DFT (r2SCAN) gives polar Pca2₁ Hf0.5Zr0.5O2 containing Sr on 3.12% of cation sites together with compensating O-site vacancies on 1.56% of O sites ((111) film at -2% biaxial strain, one quasi-random Zr16Hf15SrO63 cell, lowest unconstrained path found for polarization reversal in 32 formula units) (remark: not checked against measurements) a polarization switching barrier of 29.2 meV per formula unit.

HSE06 on r²SCAN+rVV10 geometries predicts that wurtzite GaN with 4.17% Zn and 4.17% Sn on the cation sublattice (stress-free, one quasi-random Ga44Zn2Sn2N48 cell, lowest unconstrained path found for polarization reversal in 48 formula units) (remark: not checked against measurements) has a polarization switching barrier of 105.2 meV per formula unit.

HSE06 on r²SCAN+rVV10 geometries gives wurtzite GaN with 16.7% Zn and 16.7% Hf on the cation sublattice ((0001) film at -2% biaxial strain, one quasi-random Ga32Zn8Hf8N48 cell, lowest unconstrained path found for polarization reversal in 48 formula units) (remark: not checked against measurements) a polarization switching barrier of 94.5 meV per formula unit.

DFT (PBEsol) gives polar o-Hf0.5Zr0.5O2 co-doped on the cation sublattice with Sc (6.25%) and W (3.12%) (stress-free, one quasi-random Zr15Hf14Sc2WO64 cell, uniform polarization reversal with oxygen crossing the cation planes, through Pbcm) (remark: not checked against measurements) a polarization switching barrier of 151.1 meV per formula unit, an energy of the switched state relative to the initial state, with the dopant sites unchanged of 2.3 meV per formula unit and a P_s along c (ΔP/2) of 67.8 μC/cm².

DFT (LDA) predicts that Hf0.25Zr0.75O2:Ti (Pca2₁, Ti on 3.12% of cation sites) (stress-free, one quasi-random Zr24Hf7TiO64 cell, uniform polarization reversal with oxygen crossing the cation planes, through Pbcm) (remark: not checked against measurements) has a polarization switching barrier of 132.3 meV per formula unit, an energy of the switched state relative to the initial state, with the dopant sites unchanged of 0.1 meV per formula unit and a P_s along c (ΔP/2) of 66.6 μC/cm².

DFT (LDA) predicts that polar Pca2₁ Hf0.5Zr0.5O2 containing Er on 6.25% of cation sites together with compensating O-site vacancies on 1.56% of O sites ((001) film at 0% biaxial strain, one quasi-random Hf15Zr15Er2O63 cell, uniform polarization reversal with the polar and spacer layers swapping roles) (remark: not checked against measurements) has a polarization switching barrier of 46.2 meV per formula unit, an energy of the switched state relative to the initial state, with the dopant sites unchanged of 17.5 meV per formula unit and a P_s along c (ΔP/2) of 51.4 μC/cm².

HSE06 on r²SCAN+rVV10 geometries gives wurtzite AlN with 16.7% Ca and 16.7% Hf on the cation sublattice ((0001) film at -1% biaxial strain, one quasi-random Al32Ca8Hf8N48 cell, uniform polarization reversal through the layered hexagonal structure) (remark: not checked against measurements) a polarization switching barrier of 380.2 meV per formula unit.

DFT (r2SCAN) gives polar orthorhombic (Pca21) Hf0.75Zr0.25O2 with Ga on 6.25% of the cation sites and compensating vacancies on 1.56% of the O sites (stress-free, one quasi-random Hf23Zr7Ga2O63 cell, uniform polarization reversal with the polar and spacer layers swapping roles) (remark: not checked against measurements; another path to the same state is lower) a polarization switching barrier of 58.2 meV per formula unit.

HSE06 on r²SCAN+rVV10 geometries gives polar Pca2₁ ZrO2 containing Zn on 3.12% of cation sites together with compensating O-site vacancies on 1.56% of O sites ((001) film at +2% biaxial strain, one quasi-random Zr31ZnO63 cell, lowest unconstrained path found for polarization reversal in 32 formula units) (remark: not checked against measurements; the path passes a structure below both polar states) a polarization switching barrier of 4.9 meV per formula unit.

DFT (PBEsol) predicts that polar Pca2₁ Hf0.5Zr0.5O2 containing Ca on 6.25% of cation sites together with compensating O-site vacancies on 3.12% of O sites ((001) film at -2% biaxial strain, one quasi-random Hf15Zr15Ca2O62 cell, uniform polarization reversal with the polar and spacer layers swapping roles) (remark: not checked against measurements) has a polarization switching barrier of 61.0 meV per formula unit, an energy of the switched state relative to the initial state, with the dopant sites unchanged of 55.2 meV per formula unit and a P_s along c (ΔP/2) of 51.6 μC/cm².

DFT (r2SCAN) predicts that Hf0.5Zr0.5O2:Ce (Pca2₁, Ce on 12.5% of cation sites) ((111) film at 0% biaxial strain, one quasi-random Hf14Zr14Ce4O64 cell, uniform polarization reversal through the tetragonal structure) (remark: not checked against measurements) has a polarization switching barrier of 42.7 meV per formula unit, an energy of the switched state relative to the initial state, with the dopant sites unchanged of 3.4 meV per formula unit and a P_s along c (ΔP/2) of 46.4 μC/cm².

r²SCAN+rVV10 gives polar orthorhombic (Pca21) Hf0.5Zr0.5O2 with Al on 3.12% of the cation sites and H on 1.56% of the anion sites (stress-free, one quasi-random Zr16Hf15AlO63H cell, uniform polarization reversal with oxygen crossing the cation planes, through Pbcm) (remark: not checked against measurements) a polarization switching barrier of 147.3 meV per formula unit, an energy of the switched state relative to the initial state, with the dopant sites unchanged of 18.3 meV per formula unit and a P_s along c (ΔP/2) of 69.9 μC/cm².